Simulation summary

| Compound | Space group | System | Method | Result |
|---|---|---|---|---|
| ordered In₀.₇₅Al₀.₂₅As | P4̄3m, No. 215 | - | HSE06+D3 | mean atomic volume 25.9 Å³/atom |
| ordered Zn₂Hf₀.₁₂₅Ti₀.₈₇₅O₄ | C2/m, No. 12 | - | r2SCANh | mean atomic volume 10.8 Å³/atom |
| Rb₃(O₂)₂F | Immm, No. 71 | - | HSE06 hybrid DFT | calculated smallest valence-to-conduction band separation at the same k-point 2.31 eV |
| NbNiAl | Amm2, No. 38 | (010)-oriented surface | r2SCAN meta-GGA | surface energy per unit area 2.35 J/m^2 |
| YZnSn | P63/mmc | - | r2SCAN+rVV10 | mean atomic volume 22.8 Å³/atom |
| HfMnAs | Pnma, No. 62 | - | r2SCAN+rVV10 | ρ_calc 10.84 g/cm³; signed distance to the hull of all other phases (positive above) -16 meV/atom; cohesive energy (E_coh) 5.20 eV atom⁻¹; DOS at the Fermi level 0.54 per eV per atom |
| double perovskite Ba₂LuSbO₆ | - | - | DD-r2SCANH with spin-orbit coupling | calculated band gap 6.65 eV |
| Fe₂Co₃Ga | P3̄m1, No. 164 | - | r2SCAN meta-GGA | ρ_calc 8.67 g/cm³; signed distance to the hull of all other phases (positive above) 5 meV/atom; cohesive energy (E_coh) 4.64 eV atom⁻¹; DOS at the Fermi level 0.19 per eV per atom |
| HfPtZn | Cmcm, No. 63 | (001)-oriented surface | r2SCAN meta-GGA | surface energy per unit area 1.73 J/m^2 |
| SrV₂O₆ | C2/m, No. 12 | - | r2SCAN meta-GGA | magnetic moment 0.00 μB per atom |
| CdAlBiTe | R3m, No. 160 | - | evGW0 from r2SCAN | minimum vertical QP gap in eigenvalue-only self-consistent GW with fixed W (evGW0) 0.85 eV |
| Nb3Te2 | I4/mmm | (001) surface | r2SCAN+D3 | surface energy per unit area 0.32 J/m^2 |
| TlHgAs₃S₆ | P2₁/c, No. 14 | - | G₀W₀@r2SCAN (with r2SCAN's spin-orbit coupling added) | calculated G0W0+SOC direct band gap 2.55 eV; calculated difference between the direct and fundamental band gaps (G0W0+SOC) 0.03 eV |
| LiNdTi2O6 | Pmc21 | - | HSE06 hybrid DFT | mean atomic volume 11.2 Å³/atom |
| Ag2ZnSiSe4 | I-4 | (101) surface | r2SCAN meta-GGA | surface energy per unit area 0.33 J/m^2 |
| Sr₃Al₂O₆ | R32, No. 155 | (112̄0)-oriented surface | r2SCAN meta-GGA | surface energy per unit area 1.20 J/m^2 |
| Ni₅P₄ | P6₃mc, No. 186 | - | r2SCAN meta-GGA | ρ_calc 6.46 g/cm³; signed distance to the hull of all other phases (positive above) -5 meV/atom; cohesive energy (E_coh) 4.59 eV atom⁻¹; DOS at the Fermi level 0.32 per eV per atom |
| YbAgS₂ | I4₁/amd, No. 141 | (211)-oriented surface | r2SCAN+rVV10 | WF 5.18 eV |
| VRh₂Be | Fm3̄m, No. 225 | (331)-oriented surface | r2SCAN meta-GGA | WF 4.63 eV |
| Tl2CdGeTe4 | I-42m | (110) surface | r2SCAN+rVV10 | E_vac − E_VBM 4.48 eV |
| In3AsSe3 | Pmm2 | neutral Se vacancy | r2SCAN meta-GGA | M_tot(with vacancy) − M_tot(pristine) 0.00 Bohr magnetons |
| RhTa₃S₆ | P6₃22, No. 182 | - | r2SCAN+rVV10 | bulk modulus K 116 GPa |
| Ca₂AuSi₃ | Fmmm, No. 69 | neutral Au monovacancy | r2SCAN meta-GGA | M_tot(with vacancy) − M_tot(pristine) 0.00 Bohr magnetons |
| SnH₄ | C2/c, No. 15 | (112̄)-oriented surface | r2SCAN+rVV10 | surface energy per unit area 0.09 J/m^2 |
| Zn₁₂CrW₁₁O₄₈ | C2, No. 5 | non-spin-polarized | r2SCANh | ρ_calc 7.73 g/cm³ |
| η-Nb₃Ni₂Si | - | (100)-oriented surface, non-spin-polarized | r2SCAN meta-GGA | WF 4.64 eV |
| CuIn₁₅Sb₈P₈ | C2, No. 5 | - | r2SCAN+rVV10 | shear modulus of elasticity 20 GPa; Young's modulus (Y) 54 GPa |
| 24R-SiC | - | Co substituting for Si | the study of a defect (r2SCAN, along one configuration coordinate) | FWHM of the defect emission band at 300 K 0.38 eV; total Huang-Rhys (HR) factor of the defect centre 3.3 |
| CrP₂O₇ | P2₁, No. 4 | - | r2SCAN+rVV10 | maximum local magnetic moment 1.71 Bohr magnetons; μ_0M_s 0.19 T; energy by which FM order is favored over the best competing order 6 meV per magnetic atom |
| ordered ZnTe₀.₂₅S₀.₇₅ | Pmm2, No. 25 | - | HSE06+D3 | magnetic moment 0.00 μB per atom |
| Ca₃MoO₆ | R3, No. 146 | - | HSE06 hybrid DFT | calculated smallest valence-to-conduction band separation at the same k-point 4.18 eV |
| HgGaSbTe | R3m, No. 160 | - | r2SCAN+rVV10, quasi-harmonic to first order | mean linear thermal expansion coefficient at 300 K from r2SCAN 5.8 ppm/°C; r2SCAN average linear TEC in the range 300–1000 K 6.2 ppm/°C; average Grüneisen parameter at 300 K (r2SCAN) 0.66; constant-volume thermal pressure coefficient at 300 K from the r2SCAN functional 0.84 MPa/K |